Calculated properties

Sc2TcIn (P4/mmm, no. 123)
functional: anisotropic Eliashberg theory in PBEsol
superconducting temperature by anisotropic Eliashberg theory: 3.9 K

LuRuH (P4/mmm, no. 123)
functional: anisotropic Eliashberg theory in PBEsol
superconducting temperature by anisotropic Eliashberg theory: 0.0 K

IrZn2 (P4/mmm)
functional: anisotropic Eliashberg theory in PBEsol
superconducting temperature by anisotropic Eliashberg theory: 0.0 K
experimental value: IrZn2 (phase not stated): superconducting temperature 0.78 K

NaIn2 (Imma, no. 74)
functional: anisotropic Eliashberg theory in PBEsol
superconducting temperature by anisotropic Eliashberg theory: 2.3 K

AlB2-type NbB2
functional: anisotropic Eliashberg theory in PBEsol
superconducting temperature by anisotropic Eliashberg theory: 9.2 K
experimental value: superconducting temperature 0.62 K (AlB2 type, also reported non-superconducting)

PdBiPo (P2_13, no. 198)
functional: anisotropic Eliashberg theory in PBEsol
superconducting temperature by anisotropic Eliashberg theory: 0.2 K

Ra2Pt (Fd-3m, no. 227)
functional: anisotropic Eliashberg theory in PBEsol
superconducting temperature by anisotropic Eliashberg theory: 0.0 K

LaPdGe (I4_1md, no. 109)
functional: anisotropic Eliashberg theory in PBEsol
superconducting temperature by anisotropic Eliashberg theory: 3.2 K

NaPd3H2 (Cmmm, no. 65)
functional: anisotropic Eliashberg theory in PBEsol
superconducting temperature by anisotropic Eliashberg theory: 5.2 K

rock salt YBi
functional: anisotropic Eliashberg theory in PBEsol
superconducting temperature by anisotropic Eliashberg theory: 0.0 K

AcPd (Cmcm)
functional: anisotropic Eliashberg theory in PBEsol
superconducting temperature by anisotropic Eliashberg theory: 0.0 K

Y2H5 (P4/mmm, no. 123)
functional: anisotropic Eliashberg theory in PBEsol
superconducting temperature by anisotropic Eliashberg theory: 0.5 K

Li5Pd4 (P-3m1, no. 164)
functional: anisotropic Eliashberg theory in PBEsol
superconducting temperature by anisotropic Eliashberg theory: 0.0 K

NaSrPt2H6 (P4/mmm, no. 123)
functional: anisotropic Eliashberg theory in PBEsol
superconducting temperature by anisotropic Eliashberg theory: 1.1 K

B2 ScCu (Pm-3m)
functional: anisotropic Eliashberg theory in PBEsol
superconducting temperature by anisotropic Eliashberg theory: 0.5 K
experimental value: superconducting temperature 0.47 K (CsCl type)

CaAu2 (I4/mmm, no. 139)
functional: anisotropic Eliashberg theory in PBEsol
superconducting temperature by anisotropic Eliashberg theory: 0.0 K

LiZrIn2 (P4/mmm, no. 123)
functional: anisotropic Eliashberg theory in PBEsol
superconducting temperature by anisotropic Eliashberg theory: 0.8 K

Sc2IrAu (Fm-3m, no. 225)
functional: anisotropic Eliashberg theory in PBEsol
superconducting temperature by anisotropic Eliashberg theory: 0.3 K

ThAuGe (P3m1, no. 156)
functional: anisotropic Eliashberg theory in PBEsol
superconducting temperature by anisotropic Eliashberg theory: 3.3 K

V3Re4Si (R-3m, no. 166)
functional: anisotropic Eliashberg theory in PBEsol
superconducting temperature by anisotropic Eliashberg theory: 1.6 K

Zr2MoPd (P4/mmm, no. 123)
functional: anisotropic Eliashberg theory in PBEsol
superconducting temperature by anisotropic Eliashberg theory: 0.7 K

MgRh6P4 (P-6m2, no. 187)
functional: anisotropic Eliashberg theory in PBEsol
superconducting temperature by anisotropic Eliashberg theory: 0.9 K

LiMg2Tl (Fm-3m, no. 225)
functional: anisotropic Eliashberg theory in PBEsol
superconducting temperature by anisotropic Eliashberg theory: 0.7 K

RuSn2 (I4/mcm, no. 140)
functional: anisotropic Eliashberg theory in PBEsol
superconducting temperature by anisotropic Eliashberg theory: 2.9 K

B1 TaC
functional: anisotropic Eliashberg theory in PBEsol
superconducting temperature by anisotropic Eliashberg theory: 7.8 K
experimental value: superconducting temperature 10.35 K (B1 (NaCl type), about 0% nonmetal vacancies)

CoCu2Be2 (I4/mmm)
functional: anisotropic Eliashberg theory in PBEsol
superconducting temperature by anisotropic Eliashberg theory: 0.0 K

Pb3InTe4 (Pm-3m, no. 221)
functional: anisotropic Eliashberg theory in PBEsol
superconducting temperature by anisotropic Eliashberg theory: 6.2 K

LiPd2H2 (I4/mmm, no. 139)
functional: anisotropic Eliashberg theory in PBEsol
superconducting temperature by anisotropic Eliashberg theory: 1.6 K

ordered Ba0.5Sr0.5 (Pm-3m, no. 221)
functional: anisotropic Eliashberg theory in PBEsol
superconducting temperature by anisotropic Eliashberg theory: 0.0 K

Ba3Ag2 (I4/mmm, no. 139)
functional: anisotropic Eliashberg theory in PBEsol
superconducting temperature by anisotropic Eliashberg theory: 0.6 K

MoP (I4_1md, no. 109)
functional: anisotropic Eliashberg theory in PBEsol
superconducting temperature by anisotropic Eliashberg theory: 3.7 K

Th2Tc3Ga (Cmcm, no. 63)
functional: anisotropic Eliashberg theory in PBEsol
superconducting temperature by anisotropic Eliashberg theory: 6.7 K